Calculations on As_Ga^{0} (next to 1 P and 3 Sb) in Ga3PAsSb in No. 31 (24-atom supercell) with r2SCAN meta-GGA yield an average outward displacement of the defect's nearest neighbors of 0.127 Å and a maximum host-atom displacement of 0.218 Å.
Calculations on V_Rh^{0} in Sn4Rh in No. 12 (30-atom supercell) with r2SCAN meta-GGA yield an average outward displacement of the defect's nearest neighbors of -0.057 Å and a maximum host-atom displacement of 0.117 Å.